DFT results

molecular O$_{2}$ trapped interstitially in an amorphous In/Ga/Zn oxide, In:Ga:Zn = 1:3:6, site bordering a void, geometry at charge 0: spin-triplet O$_{2}$, both O atoms without metal bonds by HISS (remark: a learned potential made the glass; not checked against measurements, and a related check on crystals missed; one site in one model; includes a lasting rearrangement of the glass) => correlation energy U 0.21 eV
Mo (molybdenum) (Im-3m), interstitial bromine (Br$_\text{i}$) diffusion by RPBE on rescaled r2SCAN geometries (remark: not checked against measurements; the small cell strains the interstitial, raising its energy; the small cell strains the saddle, raising its energy) => migration energy for three-dimensional diffusion excluding zero-point energy 0.05 eV, ZPE-corrected 3D migration barrier (ZPE from r2SCAN) 0.03 eV
InP (indium phosphide), point defect V$_\text{In}$, μ$_{tot}$(q = -1) = 2 μB, μ$_{tot}$(q = -2) = 1 μB by HISS (remark: the same atoms are lower as another defect; the spin is unsure; such values missed their lab check) => luminescence band width at 0 K for capture of an electron by the defect with charge -1 0.19 eV
isolated neutral S–Sc diatomic system, state: lowest found, energy reference: free atoms by scalar-relativistic PBE0 (remark: not checked against measurements) => potential energy of interaction with the atoms 1 Å apart 74.67 eV, potential energy of interaction with the atoms 1.1 Å apart 47.36 eV, potential energy of interaction with the atoms 1.2 Å apart 30.82 eV, potential energy of interaction with the atoms 1.3 Å apart 19.57 eV, potential energy of interaction with the atoms 1.4 Å apart 11.55 eV, potential energy of interaction with the atoms 1.5 Å apart 5.630 eV
gas-phase electron–SiBrI$_{3}$ collision process yielding the SiBrI$_{2}$⁺ fragment ion, a neutral I atom and 2 free electrons by r2SCAN-D4//ωB97X-D3(BJ) (remark: not checked against measurements) => 0 K thermochemical threshold energy 10.13 eV
4H-silicon carbide, point defect Cr$_\text{Si}$, 2b site, CN = 4 (C), d$_{avg}$ = 1.89 Å by r2SCAN with HSE06 band edges (remark: such peaks were too low in GaN; this method missed its lab check on levels) => vertical emission energy for radiative electron capture by the +1 state 2.34 eV
Si (silicon), V$_\text{Si}$–As$_\text{Si}$ complex, charge 0, spin 1/2, about Cs symmetry, nucleus: Si with 3 Si at 2.36 to 2.49 Å, 3.66 Å from the atom with the most spin, mean of 2 alike by HSE06 (remark: the isotropic part lacks core polarization) => smallest-magnitude principal value of the ²⁹Si hyperfine tensor -25.1 MHz, intermediate-magnitude principal value of the ²⁹Si hyperfine tensor -26.7 MHz, ²⁹Si A-tensor eigenvalue of greatest magnitude -31.5 MHz
Sr-deficient perovskite SrTiO$_{3}$ with 1 Sr-site vacancy and 2 Sr-site La per 8 f.u., lowest arrangement found, stress-free, space group P-4m2, pseudocubic axes a ≤ b ≤ c, single domain at 0 K and fixed strain by r2SCAN+rVV10 with PBEsol's Born charges and ε∞ (remark: this method missed its lab check; a very soft mode makes the permittivity uncertain along one axis; functionals disagree over twofold along one direction; omits the quantum motion that keeps real SrTiO3 non-polar) => Tr(ε$_{static}$)/3 477, total (electronic + ionic) dielectric constant along a 457, static permittivity in the b direction 457, static k value in the c direction 520
a free-standing (112) film of 8 cation layers cut from anatase (I41/amd) TiO2, bare by HSE06 on r2SCAN+rVV10 geometries (remark: not checked against measurements; the k-mesh can miss a band edge) => electron affinity measured from the bulk E$_{C}$ to the mean of the two surface vacuum levels 5.26 eV
gaseous BH(NH2)2, name: diaminoborane by ωB97M-V//ωB97X-D3(BJ) => ΔE$_{relax}$ (cation, neutral geometry → cation geometry) -0.08 eV
As in place of one Ir atom 2.2 Å below the Ir(111) surface by r2SCAN+rVV10 on rescaled rev-vdW-DF2 geometries (remark: the same calculation in rev-vdW-DF2 missed its lab check on pure metals) => E$_{form}$(As_Ir) with respect to AsH$_{3}$(g) − 3/2 H$_{2}$(g) and solid Ir 0.68 eV, energy change on moving the impurity to this site from an equivalent site 4.4 Å below the surface -0.33 eV
Cl⁻ formation from gaseous MnOCl$_{2}$ by electron-induced ion-pair dissociation, leaving a rearranged MnOCl⁺ fragment by CCSD(T)//ωB97X-D3(BJ) (remark: not checked against measurements; some of this molecule's thresholds have a large triples correction; spin-contaminated; a ground state's spin is unsure) => 0 K thermochemical threshold energy 9.39 eV